{"compound": "CaAl12", "space_group": "#139", "method": "r²SCAN", "modulus of elasticity in shear [GPa]": 32.1, "Young's modulus (Y) [GPa]": 84.7, "Poisson's ratio σ": 0.32, "density ρ [g/cm3]": 2.63, "bulk modulus under hydrostatic loading [GPa]": 77.8, "universal elastic anisotropy index": 0.23}
{"compound": "CdMoF6", "space_group": "R-3", "method": "r2SCAN+U", "hole effective density of states (Nv) at room temperature [per cm³]": 1.2e+21, "E(VB) − E(VB−1) in the spin channel of the valence-band maximum [eV]": 0.00, "splitting between the highest spin-up and highest spin-down valence states [eV]": 2.66}
{"compound": "Sc5Rh4Au", "space_group": "#123", "method": "r²SCAN", "remark": "metallic, and in good metals electrons carry most of the heat", "bulk/shear modulus ratio": 2.52, "longitudinal sound velocity [km/s]": 5.17, "sound velocity v_T (shear mode) [km/s]": 2.64, "average acoustic velocity [km/s]": 2.95, "Debye temperature [K]": 341, "lower limit of lattice thermal conductivity [W/m·K]": 0.87}
{"compound": "HfTi2Te4", "space_group": "#12", "method": "r2SCAN+rVV10", "5d-projected electron count per Hf site in the occupied bands": 3.1, "3d-projected electron count per Ti site in the occupied bands": 2.9, "centroid of the occupied Ti 3d PDOS (E_F = 0) [eV]": -2.02, "5s-projected electron count per Te site in the occupied bands": 1.7, "centroid of the occupied Te 5s PDOS (E_F = 0) [eV]": -12.15, "5p-projected electron count per Te site in the occupied bands": 4.5}